DFT results

Formula	Case	Method	Remark	Result
interstitial-type H defect near the boundary of non-crystalline La2O3 on non-crystalline HfO2	0.1 Å from interface 1 in a-La2O3, bonded to 1 O for q = +1 and to 1 Hf + 2 La for q = -1	HSE06	one site in one model	net spin moment (charge state +1) 0.00 μB; length of the H atom's shortest bond, to O (charge state +1) 0.965 Å; intrinsic atomic orbital (IAO) charge of the H atom (charge state +1) 0.37 e
nitrogen on the oxygen site near the interface of SiO2 on polar-face GaN	2.0 Å on the SiO2 side of interface 2 (N-face GaN(000-1)/a-SiO2), 1 Ga + 1 Si coordinated site	HSE06	one site in one model	net spin moment (charge state -1) 0.00 μB; length of the N atom's shortest bond, to Si (charge state -1) 1.664 Å; intrinsic atomic orbital (IAO) charge of the N atom (charge state -1) -1.07 e
Zn_Si defect near the interface between amorphous SiO2 and the amorphous InGaZnO4 beneath it	d = 2.3 Å from interface 1 into a-SiO2, local coordination 4 × O	HSE06	one site in one model	net spin moment (charge state -1) 1 μB; length of the Zn atom's shortest bond, to O (charge state -1) 1.821 Å; intrinsic atomic orbital (IAO) charge of the Zn atom (charge state -1) 1.53 e; largest Hirshfeld spin of one atom, on O (charge state -1) 0.89 μB
complex of one nitrogen vacancy and 2 hydrogen atoms near the interface of Al2O3 on GaN(0001)	1.5 Å deep in GaN, interface 1, Ga-face (0001) GaN/Al2O3	HSE06	one site in one model	net spin moment (charge state +1) 0.00 μB
Si dangling bond (two C, one N back bonds) with the Si exchanged for B, near the nitrided SiO2–4H-SiC(11-20) interface	0.7 Å deep in the 4H-SiC, measured from interface 2	HSE06	one site in one model	net spin moment (charge state -2) 0.00 μB; length of the B atom's shortest bond, to N (charge state -2) 1.604 Å; intrinsic atomic orbital (IAO) charge of the B atom (charge state -2) -0.15 e
substitutional Te on the Se sublattice next to an adjacent V_Se in the same Se sublayer of unsupported monolayer 2H-WSe2	-	HSE06	such sites, shapes and spins missed their lab check	net spin moment (charge 0) 0.0 μB; distance from the Te atom to its nearest neighbour, W (charge 0) 2.69 Å; Bader charge of the Te atom (charge 0) -0.28 e; net spin moment (charge -1) 1 μB; distance from the Te atom to its nearest neighbour, W (charge -1) 2.70 Å; Bader charge of the Te atom (charge -1) -0.32 e
interstitially incorporated Ge close to where the HfO2/SiO2 stack meets a strained Si0.75Ge0.25(001) layer pseudomorphic to Si	0.9 Å into the Si0.75Ge0.25 from interface 4, the lower (001) face of Si0.75Ge0.25 against SiO2, bonded to 3 O at charge +2, bonded to 2 Si at charge -1	HSE06	one site in one model; its depth differs with its charge	net spin moment (charge state +2) 0.00 μB; length of the Ge atom's shortest bond, to O (charge state +2) 1.918 Å; intrinsic atomic orbital (IAO) charge of the Ge atom (charge state +2) 0.94 e
P on Si's site with added H near the interface of Al2O3 on Si(001)	3.2 Å into the Si from interface 1, the upper (001) face of Si against Al2O3	HSE06	one site in one model; the passivant doesn't stay bonded at the defect	net spin moment (charge state 0) 0.00 μB
Hf substituting for Mo near the interface of amorphous HfO2 on single-layer MoS2	3.0 Å from interface 2 on the monolayer MoS2 side, 6-fold S-coordinated site	HSE06+D3(BJ)	one site in one model	net spin moment (charge state -2) 0.00 μB; length of the Hf atom's shortest bond, to S (charge state -2) 2.467 Å; intrinsic atomic orbital (IAO) charge of the Hf atom (charge state -2) 0.31 e
isolated B atom on free-standing pristine single-layer 1H-WS2	saddle-point configuration for penetration	HSE06-D3(BJ) on r2SCAN+rVV10 geometries	bonds of the sheet break open	net spin moment 1 μB; calculated gap between the filled and empty levels at Γ (in a periodic sheet of 81 atoms) 0.82 eV
one F atom on free-standing monolayer h-BN with a 21.8° tilt grain boundary of pentagons and heptagons containing N–N bonds	as landed from below on the face-asymmetric relaxed defect (upper side defined)	rev-vdW-DF2 on r2SCAN+rVV10 geometries	-	net spin moment 1 μB
O vacancy near the interface of monoclinic ZrO2(001) on amorphous SiO2	interface 2, 0.8 Å deep in monoclinic ZrO2, 2 bonds to Zr	HSE06	one site in one model	net spin moment (charge state 0) 0.00 μB; shortest distance across the vacancy, Zr-Zr (charge state 0) 3.29 Å
an N dangling bond (backed by two Si and one Ga) with O in place of the N near the interface of Si3N4 on the polar faces of GaN	1.4 Å into the amorphous Si3N4 from interface 1, the Ga face, (0001), of GaN against Si3N4	HSE06	one site in one model; the defect moves or rebonds away from this site	net spin moment (charge state 0) 0.00 μB; length of the O atom's shortest bond, to Si (charge state 0) 1.630 Å; intrinsic atomic orbital (IAO) charge of the O atom (charge state 0) -0.87 e
Si-Si + Cl complex at a regular bond near the Si4O5N2/Si(001) interface	1.0 Å from interface 1 on the Si side	HSE06	one site in one model	net spin moment (charge state +1) 0.00 μB; length of the Cl atom's shortest bond, to Si (charge state +1) 2.113 Å; intrinsic atomic orbital (IAO) charge of the Cl atom (charge state +1) -0.18 e
normal near-interface Ge-Ge bond with H introduced at the site in model 2 of the GeO2/Ge(001) stack	0.0 Å from interface 1 on the Ge side	HSE06	one site in one model; the passivant doesn't stay bonded at the defect	net spin moment (charge state +1) 0.00 μB; length of the H atom's shortest bond, to O (charge state +1) 1.004 Å; intrinsic atomic orbital (IAO) charge of the H atom (charge state +1) 0.40 e
N dangling bond (backed by two Si) with added Cl near the interface of nitrided SiO2 on Si(001)	in the amorphous SiO2, 2.0 Å away from interface 2	HSE06	one site in one model	net spin moment (charge state 0) 0.00 μB; length of the Cl atom's shortest bond, to N (charge state 0) 1.699 Å; intrinsic atomic orbital (IAO) charge of the Cl atom (charge state 0) 0.14 e
an N dangling bond (backed by two Si and one Ga) with Se in place of the N near the interface of Si3N4 on the polar faces of Al0.25Ga0.75N	1.4 Å into the amorphous Si3N4 from interface 1, the metal face, (0001), of Al0.25Ga0.75N against Si3N4	HSE06	one site in one model	net spin moment (charge state 0) 0.00 μB; length of the Se atom's shortest bond, to Si (charge state 0) 2.294 Å; intrinsic atomic orbital (IAO) charge of the Se atom (charge state 0) -0.10 e
interstitial O near the interface of amorphous HfO2 on amorphous InGaZn4O7	1.0 Å into the amorphous InGaZn4O7 from interface 2, bonded to 2 O at charge +2, bonded to 2 Hf + 1 Zn at charge -2	HSE06	one site in one model; its depth differs with its charge	net spin moment (charge state -1) 1 μB; length of the O atom's shortest bond, to Zn (charge state -1) 1.966 Å; intrinsic atomic orbital (IAO) charge of the O atom (charge state -1) -0.66 e; largest Hirshfeld spin of one atom, on O (charge state -1) 0.53 μB
single Ti adatom on a free-standing 2H-MoS2 monolayer biaxially strained by −2% (compressive)	-	HSE06	the same atoms are lower as another defect; such sites, shapes and spins missed their lab check	net spin moment (charge -1) 5 μB; distance from the Ti atom to its nearest neighbour, S (charge -1) 2.32 Å; height of the Ti atom above the sheet's outer atomic plane (charge -1) 1.45 Å; Bader charge of the Ti atom (charge -1) 1.09 e
As on W's site in free-standing monolayer 2H-WS2	-	HSE06	such sites, shapes and spins missed their lab check	net spin moment (charge +1) 0.0 μB; distance from the As atom to its nearest neighbour, S (charge +1) 2.39 Å; Bader charge of the As atom (charge +1) 0.79 e; net spin moment (charge 0) 1 μB; distance from the As atom to its nearest neighbour, S (charge 0) 2.39 Å; Bader charge of the As atom (charge 0) 0.84 e
B incorporated in place of trivalent Ge (bonded to three Ge) near the interface of the HfO2/Ge(001) stack	bottom interface Ge(001)/HfO2, no. 2, 0.6 Å on the Ge side	HSE06	one site in one model	net spin moment (charge state -2) 0.00 μB; length of the B atom's shortest bond, to Ge (charge state -2) 2.020 Å; intrinsic atomic orbital (IAO) charge of the B atom (charge state -2) -0.79 e
interstitial hydrogen near the interface between HfO2 and Si(001)	0.7 Å into the amorphous HfO2 from interface 1, the upper (001) face of Si against HfO2, bonded to 1 O at charge +1, bonded to 1 Hf + 1 Si at charge -1	HSE06	one site in one model; its rebonding leaves an atom further out short of a bond	net spin moment (charge state 0) 1 μB; length of the H atom's shortest bond, to Si (charge state 0) 1.506 Å; intrinsic atomic orbital (IAO) charge of the H atom (charge state 0) -0.15 e; largest Hirshfeld spin of one atom, on Si (charge state 0) 0.44 μB
single Cl atom on suspended graphene containing a hexavacancy (one C6 ring removed)	at its landing site	RPBE-D3(0) on r2SCAN+rVV10 geometries	-	net spin moment 1 μB; size of the largest atomic moment that opposes the main one (in its PAW sphere) 0.51 μB; size of the largest atomic moment (in its PAW sphere) 0.52 μB
an O vacancy with added F near the interface of Al2O3 on cation-terminated In0.5Ga0.5As(001)	0.1 Å into the In0.5Ga0.5As from interface 1, the upper cation-terminated (001) face of In0.5Ga0.5As against Al2O3	HSE06	one site in one model	net spin moment (charge state +1) 0.00 μB; length of the F atom's shortest bond, to Al (charge state +1) 1.758 Å; intrinsic atomic orbital (IAO) charge of the F atom (charge state +1) -0.52 e